Simulation summary

r2SCAN predicts that an O vacancy–Al complex (2 Al in place of 2 neighbouring Hf) near the interface between monoclinic HfO2(001) and amorphous SiO2 (distance to interface 1 = 0.2 Å, in m-HfO2) (remark: one site in one model; one charge is only metastable; involves a charge at which the stack's own anions bond to each other; its depth differs with its charge; the same calculation in HSE06 missed its lab check) has an Et − EV (+2/+1, m-HfO2) of -0.22 eV.